At the binary-encounter-Bethe (BEB) theory on G0W0 levels//ωB97X-D3(BJ) level, gaseous MoCp2Cl (name: chlorobis(cyclopentadienyl)molybdenum) (remark: not checked against measurements) shows a total ionization cross section at an incident electron energy of 8 eV of 0.680 Å², a total ionization cross section at an incident electron energy of 10 eV of 1.86 Å², a total ionization cross section at an incident electron energy of 12 eV of 4.32 Å², a total ionization cross section at an incident electron energy of 15 eV of 8.62 Å², a total ionization cross section at an incident electron energy of 20 eV of 16.0 Å² and a total ionization cross section at an incident electron energy of 30 eV of 26.2 Å².
At the binary-encounter-Bethe (BEB) theory on G0W0 levels//ωB97X-D3(BJ) level, gaseous Ru(CO)3(tBu-dad) (name: tricarbonyl(1,4-di-tert-butyl-1,4-diazabutadiene)ruthenium) (remark: not checked against measurements) shows a total ionization cross section at an incident electron energy of 8 eV of 0.574 Å², a total ionization cross section at an incident electron energy of 10 eV of 1.64 Å², a total ionization cross section at an incident electron energy of 12 eV of 3.24 Å², a total ionization cross section at an incident electron energy of 15 eV of 7.42 Å², a total ionization cross section at an incident electron energy of 20 eV of 17.6 Å² and a total ionization cross section at an incident electron energy of 30 eV of 32.7 Å².